Formula	Space group	Case	Functional	Result
cubic Ba4AsS3	Pm-3m	-	PET-MAD-S 1.6 (machine-learned potential)	volume 34.1 Å³ per atom
rhombohedral Ge3Si3N8	R3	-	GW (G0W0@r²SCAN)	calculated smallest direct gap 5.277 eV
InGa2BSb4	R3m	-	PBEsol	density of states within about 0.2 eV of the Fermi level 0.090 states/eV per atom
cubic OsCoBa2O6	Fm-3m	-	TM	calculated band gap 0.00 eV
hexagonal TlCoCl3 (thallium cobalt trichloride)	P63/mmc	moments aligned in the same direction	HSE06	largest spin moment on one atom 2.627 μB
orthorhombic NiRuHfSi2	Cccm	-	SevenNet-l3i5 (machine-learned potential)	lowest optical phonon at the zone centre (negative if imaginary) 44.73 cm⁻¹
triclinic C6H22Br4N2Sn	P-1	-	vdW-DF-cx	hole mass (harmonic mean over directions) 2.540 m_e
hexagonal Al2Sc	P6/mmm	-	revTPSS	volume 18.1 Å³ per atom
tetragonal PbMnSr	P4/nmm	same cell size and shape as SrMnGe	HSE06	magnetic moment 1.26 μB per atom
γ-gallium selenide	-	+1.6% strain applied along the [1-100] axis	rev-vdW-DF2	energy relative to the unstrained cell 1.468 meV/atom; uniaxial stress, positive in tension 1.271 GPa
rhombohedral Ga2In2BAs5	R3m	(0001) plane strained biaxially by -3%	PBEsol	volume 22.0 Å³ per atom
RePtSe2Te2	-	sheet	PBEsol	density of states within about 0.2 eV of the Fermi level 0.535 states/eV per atom